DFT results

Formula  Space group  System  Method  Remark  Result
GaIn2La3  P-3m1, No. 164  -0.8% biaxial strain in the (11-20) plane  hybrid DFT (HSE06)  -  computed E_gap 0.00 eV
Ca2InIr4Si3  P-4m2, No. 115  -  DFT-PBEsol  without LO-TO splitting  top zone-centre optical mode 460 1/cm
CuAlTe2  Fdd2  -  hybrid DFT (HSE06)  -  volume per atom 27.6 Å³ per atom
Ba2Li2S5U  C2/m, No. 12  -  DFT-PBEsol  -  E_f -1.72 eV atom⁻¹
Cu2Pd4SiY  R-3m, No. 166  +0.75% biaxial strain in the (0001) plane  DFT-PBEsol  -  DOS within ~0.2 eV of EF 0.474 states/eV per atom; strain energy Es 1.282 meV atom⁻¹; average in-plane normal stress (+ tensile, − compressive) 1.803 GPa
AgAu4Ba2Sb3  P-4m2, No. 115  +0.75% uniaxial strain along [110]  DFT-PBEsol  -  computed E_gap 0.00 eV
Mg8SSe7  P3m1, No. 156  -  hybrid DFT (HSE06)  -  E_f -1.43 eV atom⁻¹
InLaNi  P-62m, No. 189  -  MACE-MPA-0 (machine-learned potential)  -  volume per atom 22.5 Å³ per atom
La3N2Pb  I4/mmm, No. 139  on the lattice of La3SnN2  DFT (r2SCAN)  -  computed E_gap 0.00 eV
FeGaMo  Imm2, No. 44  spins up-up-down  DFT (r2SCAN)  doubtful: it relaxed to a cell whose proportions differ from the given one's by over 8%  net spin moment 0.22 Bohr magnetons per atom
PdS2O5  C2/c  +2.4% biaxial strain in the (010) plane  evGW0@r2SCAN  -  computed lowest direct bandgap 3.415 eV
Sr2ZnWO6  Fm-3m  -  DFT-PBEsol  -  me* 1.59 m₀
Pb3S2Se4Zn3  Cm, No. 8  -  DFT-PBEsol  -  me* 0.43 m₀
HfAuCuIn  F-43m  -  DFT (r2SCAN)  -  E_f -0.30 eV atom⁻¹
HfO6ScTa  P-31c, No. 163  -2.25% biaxial strain in the (0001) plane  DFT-PBEsol  -  computed E_gap 3.53 eV
NbAg3  P4/nmm  -1.5% uniaxial strain along [001]  r2SCAN+rVV10  -  optical reflectance for 589 nm light 67.67 %; real part of the complex refractive index at 589 nm 2.097; optical constant k at λ = 589 nm 4.043; real part of the complex refractive index at 193 nm 1.039; optical constant k at λ = 193 nm 1.808
As2O8PbTi  C2/m, No. 12  on the lattice of BaTiAs2O8  DFT-PBEsol  -  computed E_gap 2.34 eV
Al6CuRh  P-6m2, No. 187  -  DFT (LDA)  doubtful: it includes the strain energy of another functional's geometry  E_f -0.29 eV atom⁻¹
TiWNbC3  P3m1  -  DFT (r2SCAN)  -  E_f -0.56 eV atom⁻¹
In4KNi  Pmma, No. 51  -  DFT-PBE  -  highest spin magnetic moment among all atomic sites 0.000 μB
CsNa2P  R-3m, No. 166  -  DFT-PBEsol  -  theoretical density 2.763 g/cc; average nearest-neighbor distance ⟨dNN⟩ 3.060 angstrom; lattice parameter a 4.918 angstrom; c 18.06 angstrom; ⟨d⟩ from the P site to its 6 NNs 2.892 angstrom
HgS4Zn3  P3m1, No. 156  -1% biaxial strain in the (0001) plane  evGW0@r2SCAN  -  computed lowest direct bandgap 2.006 eV
CoCrMn14  P4/mmm, No. 123  at 8 GPa  DFT (r2SCAN)  -  volume per atom 10.2 Å³ per atom
Ti4Ru5Al  P4/mmm  +2.4% uniaxial strain along [100]  DFT-PBEsol  -  DOS within ~0.2 eV of EF 0.263 states/eV per atom; strain energy Es 8.852 meV atom⁻¹; applied uniaxial stress (σ > 0 for tension) 8.550 GPa